compound, space group, case, theory, result, experiment
SrGeSe₂, No. 14, -, HSE, computed minimum direct band gap 2.01 eV; computed fundamental gap including spin–orbit effects 2.00 eV, -
Sb₂Se₂S, No. 166, orbitals: S Sb Se, r2SCAN+D4, E_exf 16.3 meV Å⁻²; relative S-s weight at the valence band edge of the isolated layer 1 %; S p contribution to the monolayer valence band maximum 24 %; relative Sb-s weight at the valence band edge of the isolated layer 21 %; Sb p contribution to the monolayer valence band maximum 1 %; relative Se-s weight at the valence band edge of the isolated layer 0.00 %, -
iron monoboride, No. 63, -, r²SCAN, density ρ 6.88 g/cc; signed distance to the hull of all other phases (positive above) -50 meV/atom; E_coh 5.68 eV atom⁻¹; total DOS at the Fermi energy 0.46 per eV per atom, "FeB (orthorhombic, Pnma): density = 6.7 g/cm³"
Si₃As₄, No. 215, -, r2SCAN+rVV10, "m*_DOS,e 0.61 m_e; density of states effective mass of holes mdh 2.51 m_e; minimum energy separation to the next conduction band for states near the CBM 0.00 eV; electron effective mass in the lightest direction 0.36 m_e; maximum directional electron effective mass 0.36 m_e; energy separation between the CBM and the opposite-spin conduction band edge 0.00 eV", -
NaScTe₂, No. 166, -, r2SCAN+rVV10, ΔEf -1.41 eV atom⁻¹, -
CdInSbTe, No. 160, -, "an optimally tuned hybrid (PBE-based, with a spin-orbit correction)", excess of the minimum direct energy gap over Eg as predicted by the optimally tuned hybrid 0.00 eV, -
LaAsO₃, No. 14, -, r2SCAN+rVV10, electron effective mass m* 2.06 m_e, -
HfCrSi, Pnma, -, r²SCAN, net magnetization 0.00 μB/atom, -